a learned potential, on a structure that the potential relaxed and DFT didn't predicts that Zn2GaSbN4 [I-4] has a volume by a learned potential, on a structure that it relaxed and DFT didn't of 12.41 Å³ per atom, a formation energy by a learned potential, on a structure that it relaxed and DFT didn't of -0.158 eV per atom and an energy above rivals by a learned potential, on a structure that it relaxed and DFT didn't of 55 meV per atom.
a learned potential, on a structure that the potential relaxed and DFT didn't predicts that LiZrNbN3 [Imm2, No. 44] has a volume by a learned potential, on a structure that it relaxed and DFT didn't of 10.65 Å³ per atom, a formation energy by a learned potential, on a structure that it relaxed and DFT didn't of -1.357 eV per atom and an energy above rivals by a learned potential, on a structure that it relaxed and DFT didn't of 28 meV per atom.
a learned potential, on a structure that the potential relaxed and DFT didn't predicts that Li4Tc6Pt2H3 [P-3m1, No. 164] has a volume by a learned potential, on a structure that it relaxed and DFT didn't of 11.54 Å³ per atom, a formation energy by a learned potential, on a structure that it relaxed and DFT didn't of -0.252 eV per atom and an energy above rivals by a learned potential, on a structure that it relaxed and DFT didn't of 94 meV per atom.
a learned potential, on a structure that the potential relaxed and DFT didn't gives Pt3Al5Si [P3m1, No. 156] a volume by a learned potential, on a structure that it relaxed and DFT didn't of 16.64 Å³ per atom, a formation energy by a learned potential, on a structure that it relaxed and DFT didn't of -0.841 eV per atom and an energy above rivals by a learned potential, on a structure that it relaxed and DFT didn't of 21 meV per atom.